| crystal | space group | system | theory | ionization potential [eV] |
|---|---|---|---|---|
| Li2O | Pnma | (010) surface, 9.3 Å film | HSE12s | 4.84 |
| orthorhombic YTeBr | Pmmn | free-standing 2D crystal, 2 layers | r2SCAN+rVV10 | 5.74 |
| MgCd4Se5 | - | (010) film, about 9 Å thick ({110} on the underlying cubic axes) | r²SCAN | 6.08 |
| SiSbSe3 | - | sheet | HSE06 | 5.84 |